{"compound": "amorphous-phase InGaZnO₄", "system": "O atom (neighbours Ga at 1.97 Å (which has 4 O), Ga at 1.99 Å (4 O), Ga at 2.02 Å (4 O), Zn at 2.20 Å (5 O); 2.43 Å from the defect) at an O vacancy (charge +2; the missing O was bonded to 1 Ga and 2 Zn; nearest metals Zn at 1.9 Å, Ga at 2.1 Å, Zn at 2.6 Å, Zn at 2.8 Å and Zn at 3.3 Å)", "method": "r2SCAN", "remark": "such values missed their lab check; a learned potential made the glass; the sign means little, as η is near 1", "¹⁷O quadrupole coupling C_Q (eQV_zz/h) [MHz]": -3.13, "ηQ": 0.97}